Computed values

Crystal, Space group, Functional, Result
Nb₄Ag₂O₁₁, Cc, r2SCAN, elastic constant C46 8.4 GPa
CdMgSe₂, P4̄m2, r2SCAN+rVV10 and r2SCAN, elastic constant C11 79.0 GPa; elastic constant C12 32.6 GPa; elastic constant C13 46.4 GPa; elastic constant C33 62.3 GPa; elastic constant C44 23.1 GPa; elastic constant C66 9.0 GPa
InAlN2, Pmc21, r2SCAN, elastic constant C44 79.8 GPa; elastic constant C55 76.6 GPa; elastic constant C66 74.8 GPa
MgCaSrAsP, Cmc2₁, r2SCAN+rVV10 and r2SCAN, elastic constant C11 114 GPa; elastic constant C12 35.5 GPa; elastic constant C13 29.1 GPa; elastic constant C22 89.9 GPa; elastic constant C23 33.4 GPa; elastic constant C33 55.0 GPa
Zn₅SeS₄, I4̄m2, r2SCAN, elastic constant C11 131 GPa; elastic constant C12 34.7 GPa; elastic constant C13 61.8 GPa; elastic constant C33 103 GPa; elastic constant C44 47.7 GPa; elastic constant C66 21.2 GPa
CrMgP₂O₇, C2, r2SCAN+U and HSE06, elastic constant C11 184 GPa; elastic constant C12 55.0 GPa; elastic constant C13 82.8 GPa; elastic constant C22 236 GPa; elastic constant C23 118 GPa; elastic constant C33 216 GPa
K₃NbO₈, I4̄2m, r2SCAN, elastic constant C11 89.3 GPa; elastic constant C12 28.7 GPa; elastic constant C13 16.9 GPa; elastic constant C33 54.5 GPa; elastic constant C44 12.7 GPa; elastic constant C66 16.7 GPa
BaSeS2, P-421m, r2SCAN+rVV10 and r2SCAN, elastic constant C11 73.7 GPa; elastic constant C12 37.0 GPa; elastic constant C13 22.0 GPa; elastic constant C33 67.8 GPa; elastic constant C44 29.4 GPa; elastic constant C66 39.4 GPa
Cd₂MgO₃, Cc, r2SCAN, elastic constant C11 160 GPa; elastic constant C12 97.4 GPa; elastic constant C13 80.6 GPa; elastic constant C22 163 GPa; elastic constant C23 84.9 GPa; elastic constant C33 164 GPa
ZnMn2SnO6, R3, r2SCAN+U and HSE06, elastic constant C15 -5.2 GPa
Ti₂MnNiO₆, R3, r2SCAN+U and HSE06, elastic constant C15 6.5 GPa
Se₂S, C2, r2SCAN+rVV10 and r2SCAN, elastic constant C46 5.7 GPa
V₅O₁₂, C2, r2SCAN+U and HSE06, elastic constant C46 3.3 GPa
InMg₂AgSe₄, Cm, r2SCAN+rVV10 and r2SCAN, elastic constant C46 -0.1 GPa
Ba₃B₂N₄, P2₁2₁2₁, r2SCAN, elastic constant C44 15.6 GPa; elastic constant C55 34.9 GPa; elastic constant C66 23.7 GPa
AlBaSi₄O₃N₅, Cmc2₁, r2SCAN, elastic constant C44 93.4 GPa; elastic constant C55 95.8 GPa; elastic constant C66 46.0 GPa
AlScBa₂Se₅, Cmc2₁, r2SCAN+rVV10 and r2SCAN, elastic constant C44 16.9 GPa; elastic constant C55 37.1 GPa; elastic constant C66 28.9 GPa
As₂Te₂O₉, Cc, r2SCAN, elastic constant C11 131 GPa; elastic constant C12 43.6 GPa; elastic constant C13 24.9 GPa; elastic constant C22 90.8 GPa; elastic constant C23 34.9 GPa; elastic constant C33 63.8 GPa
CuFeAlO4, P21, r2SCAN+U and HSE06, elastic constant C11 352 GPa; elastic constant C12 161 GPa; elastic constant C13 118 GPa; elastic constant C22 211 GPa; elastic constant C23 204 GPa; elastic constant C33 306 GPa
cubic In₅AgS₈, -, r2SCAN, elastic constant C11 87.6 GPa; elastic constant C12 65.5 GPa; elastic constant C44 35.3 GPa
BiAg₂O₃, Pnn2, r2SCAN, elastic constant C44 18.9 GPa; elastic constant C55 1.7 GPa; elastic constant C66 19.4 GPa
Ba₅OSe₄, I4, r2SCAN+rVV10 and r2SCAN, elastic constant C16 -8.0 GPa
GaAgTeS, Cc, r2SCAN+rVV10 and r2SCAN, elastic constant C44 27.3 GPa; elastic constant C55 24.6 GPa; elastic constant C66 13.6 GPa; elastic constant C15 -5.8 GPa; elastic constant C25 4.0 GPa; elastic constant C35 -2.2 GPa
PdSi₃P₄, I4̄2m, r2SCAN, elastic constant C11 162 GPa; elastic constant C12 81.7 GPa; elastic constant C13 84.2 GPa; elastic constant C33 170 GPa; elastic constant C44 72.6 GPa; elastic constant C66 71.4 GPa